Simulation summary

With r2SCAN+rVV10, we obtain for the etch step (*O)SiF3 + H(g) → *OH + SiF3(g) (H• breaking the last Si-O back bond, from the O side; once the site has reacted with 2 HF) on amorphous SiO2 with 4.1 OH per nm² (at a site with one Si that starts bonded to F at 1.56, F at 1.57, F at 1.57 and O at 1.60 Å, whose 1.60 Å bond breaks, 1.45 nm² cell) (remark: one patch of a glass that a learned potential made; one site of one small amorphous model; the surface is metastable, as it has a lower form) a new O-H bond length in the product of 0.98 angstrom. Calculations on the Mg–vacancy complex (Mg_Hf–v_O) in baddeleyite-type HfO2 (O site in a shell of 4 Hf, mean radius 2.20 Å, charge states -1 and -2 with net moments of 1 μB and 0 μB respectively, the -1 state being metastable) with HISS (remark: such barriers missed their lab check, and real ones can be far lower) yield a classical barrier to electron trapping by the defect in charge state -1, from configuration-coordinate curves of 0.07 eV and a Marcus-theory energy barrier to electron capture, initial charge -1 of 0.06 eV. With RPBE, we obtain for a single W adatom on Ir(111) under 1.5% of biaxial compression (remark: not checked against measurements) a lowest-barrier direction's hop activation energy of 0.626 eV. Calculations on a single Au adatom at an A step (with a square microfacet) of Ru(0001) with GGA-PBEsol (remark: the same calculation in r2SCAN+rVV10 missed its lab check on barriers) yield an Ed on the upper terrace (hop mechanism) of 0.114 eV, a hopping activation energy along the base of the step of 0.458 eV, a hopping barrier for interlayer transport down the step, measured from the upper-edge site of 0.311 eV and an Ehrlich–Schwoebel barrier for hopping (step-descent saddle energy minus terrace saddle energy) of 0.132 eV. With HSE06 ΔSCF on r2SCAN+rVV10 geometries, we obtain for a surface Si atom (bonded to F and 2 Si, and to F of the adsorbate; 1.5 Å below the adsorbate-free surface's top heavy atom) beside reacted NF3 (split into N (on Si) and 3 × F (on Si)) on 2×1-reconstructed Si(100) slab with both atoms of every dimer singly F-terminated (at a coverage of 0.85/nm²) (remark: other products may be lower) a Si 2p3/2 binding energy (referenced to the vacuum level of the adsorbate-free surface, calibrated to one measured line) of 107.88 eV and a XPS chemical shift of Si 2p3/2 from the substrate component of 2.16 eV. With HSE06, we obtain for the La–La complex (La_Al–La_Al) in corundum (Al2O3) (charge +1, spin 1/2, about C1 symmetry, nucleus: O with 3 Al at 1.87 to 1.97 Å and 1 La at 2.64 Å, with the most spin) a p-projected spin magnetization within the atom's PAW sphere of 0.421 electrons. With rev-vdW-DF2, we obtain for SiHI2* on acac-precovered NiSi(111) (mixed Ni–Si termination, 1.9 acac ligands/nm²) (1.54 nm² cell, acac: acetylacetonate) a minimum Si(ads)-Si(surf) bond distance of 2.41 angstrom, a longest I–Si bond in the adsorbed species of 2.53 angstrom and a d_Si–H of the adsorbed species of 1.49 angstrom.